Computed values

the reaction H2O* + I* → HI* + OH* on Cu(111) was studied in r2SCAN+rVV10//rev-vdW-DF2 (remark: not checked against measurements), where its surface reaction energy ΔE, each adsorbate in its own cell equals 1.65 eV.
A Ru atom (bonded to 4 O) of intact adsorbed RuO4 on Mo(110)-(2×1) with 0.5 ML of O in threefold hollow sites (at a coverage of 0.89/nm²) was studied in r2SCAN+rVV10 (remark: partly dissociated, with a bond stretched by over 18%; at best metastable, as a reacted form is lower; a bond of the surface opens), where its shortest Ru-O bond distance equals 1.62 Å, its largest bonded Ru–O distance equals 2.07 Å and its vertical position with respect to the top non-H surface atom prior to adsorption equals 1.5 Å.
the gas-phase reaction P(nPr)Cl2 → PCl2 + nPr was studied in a collision-limit estimate on r2SCAN-D4//PBE0-D3(BJ) (remark: not checked against measurements), where its log10 k_∞ (s⁻¹), upper bound, 200 °C equals -8.6, its log10 k_∞ (s⁻¹), upper bound, 300 °C equals -3.7 and its log10 k_∞ (s⁻¹), upper bound, 400 °C equals -0.2.
CH3CH(CH3)NH2 on the Ni/Si-terminated (111) surface of NiSi was studied in rev-vdW-DF2, where its adsorption-induced change in zero-point energy equals 0.08 eV, its adsorbate net charge from Bader charge analysis equals -0.01 e, its work function shift on adsorption at 1 adsorbate per 1.16 nm² equals -1.18 eV and its top harmonic vibrational frequency of the adsorbed species equals 3300 cm-1.